Computed values

Co3NiMn4 (Im-3m) was studied in r2SCAN meta-GGA, where its reflectance at 589 nm equals 46.43 %, its refractive index at 589 nm equals 3.729, its extinction coefficient at 589 nm equals 2.341, its refractive index at 193 nm equals 0.882 and its extinction coefficient at 193 nm equals 1.998.
Within r²SCAN+SOC, a Lu-for-Sc substitution (LuSc) (12-fold site) in tetragonal Sc2Y2O (P4/mmm) (1 in every 12 substituted) is found to have a density of states within about 0.4 eV of the Fermi level of 1.048 states/eV per atom.
Within MACE-MPA-0 (machine-learned potential), cubic In3ZnCo8Mn4 (Pm-3m) is found to have a volume of 13.2 Å³ per atom.
A neutral O-site vacancy (VO) (next to 1 Nb and 1 Ta) in tetragonal NbTaSr2O6 (P4/mmm) (cell size N_atoms = 30) was studied in AM05, where its density of states within about 0.4 eV of the Fermi level equals 0.249 states/eV per atom.
A Pb-for-Al substitution (PbAl) (site 2 of 3) in rhombohedral Al3Ga5As8 (R3m) (1 in every 9 substituted) was studied in r2SCAN meta-GGA, where its substitution energy equals 2.31 eV.
Within PET-OMat-S (machine-learned potential), a Zr-for-Ti substitution (ZrTi) (13-fold site) in trigonal In3Ti9O2 (P-3m1) (1 in every 18 substituted) is found to have a substitution energy of 0.16 eV.
A Cr-for-Ta substitution (CrTa) in trigonal TaSi2 (P3112) (1 in every 9 substituted) was studied in r²SCAN+rVV10, where its density of states within about 0.4 eV of the Fermi level equals 0.295 states/eV per atom.
monoclinic Ir6MoTa5 (Cm) (intermediate defect pair) was studied in r²SCAN+SOC, where its density of states within about 0.4 eV of the Fermi level equals 0.689 states/eV per atom.
A neutral F-site vacancy (VF) (site 1 of 2) in orthorhombic AgCsF3 (Cmmm) (30-site supercell, all Δμ = 0 relative to the elemental phases) was studied in PET-MAD-S 1.6 (machine-learned potential) (remark: doubtful), where its defect formation energy equals 2.31 eV.
Within r2SCAN meta-GGA, a Ni-for-Co substitution (NiCo) in cubic CoThSb (F-43m) (1 in every 8 substituted) is found to have a substitution energy of -0.21 eV.
Within DFT-LDA, CrAlSe3 (P21/m) (remark: doubtful: it includes the strain energy of another functional's geometry) is found to have an energy of formation of -0.56 eV per atom.
Within WC, a tetragonal PtRuHfSi2(100) slab (I-4m2) (5.9 Å thick film) is found to have a calculated band gap of 0.00 eV.